DFT results

Crystal & Symmetry & System & Theory & Remark & Result \\
\hline
dissociation of gas-phase WF₅(NiPr₂)⁺ into WF₄(NiPr₂)⁺ and F & - & - & ωB97M-V//ωB97X-D3(BJ) & not checked against measurements; the ion is at best metastable & dissociation energy at 0 K 2.88 eV \\
Ni₂Si & No. 62 & boron interstitial defect, most stable configuration, B chemical potential from B₂H₆ (reactant) and H₂ (product) & r²SCAN+rVV10 on rescaled r²SCAN geometries & not checked against measurements & solution energy (without zero-point energy) 2.21 eV; solution energy (with zero-point energy from r2SCAN) 1.89 eV \\
4H-SiC & No. 186 & defect pair of scandium substituting for silicon and vanadium substituting for silicon, kk configuration on Si sites, total magnetic moment 1 μ_B for q = -1 and 2 μ_B for q = -2 & HISS & the pair isn't bound at some charges; such values missed their lab check & emission width at 0 K (hole capture at charge -2) 0.47 eV \\
F-covered Si(100)-p(2×1) with all dimers doubly occupied (one F per dimer Si) & - & surface F atom (bonded to Al of the adsorbate; 1.0 Å below the adsorbate-free surface's top heavy atom) beside reacted AlEt3 (split into C4H10AlF (with F from the slab, on F) and C2H5 (on Si)), coverage = 0.85/nm2 & HSE06 ΔSCF on r²SCAN+rVV10 geometries & its lab check passed, but had no case like this; other products may be lower & core-level F 1s binding energy (from the vacuum level of the adsorbate-free surface, calibrated to one measured line) 690.63 eV \\
a-InGaZnO (In:Ga:Zn = 4:1:1) & - & Ga atom (bonded to 4 O at 1.82 to 1.87 Å) (the highest in coupling of 3 such), defect-free, melt-quenched sample 5 & HSE06 on r²SCAN geometries & such values missed their lab check; a learned potential made the glass; the sign means little, as η is near 1 & quadrupole coupling C_Q of ⁷¹Ga 11.5 MHz \\
bare m-HfO₂(1̄11) & - & reaction SiMe3(NHSiMe3) → SiMe3* + NHSiMe3* (dissociative adsorption), A_cell = 1.31 nm² & r²SCAN+rVV10 & not checked against measurements & adsorption energy before reaction (negative if bound) -1.55 eV; reaction energy (from the separated reactants to the product) -2.29 eV \\
SiO2 & P42/mnm & (001) surface, rutile-type structure, 16.0 Å slab, with a stepped cut in a cell of 5.92 × 5.92 Å, for the O atom 1.43 Å below the outermost atom & DFT-r2SCAN & may depend on the slab's thickness & Bader charge -1.63 e; shortest O-Si distance 1.674 Å \\
monoclinic-phase ZrO₂ (1̄11), bare prior to replacing O with 2 F (6.8 per square nanometre) & - & recoil ejection of ZrF from the surface, outward normal kick, whole ZrF moiety with shared ligands, anchored by 4 Zr-O, 3 Zr-F and 1 F-Zr bonds, Zr 2.95 Å below the highest atom, 1.33 nm² cell, 0 K & RPBE on r²SCAN geometries & not checked against measurements & frozen-atom removal energy (to take neutral ZrF far away with every atom frozen) 17.48 eV \\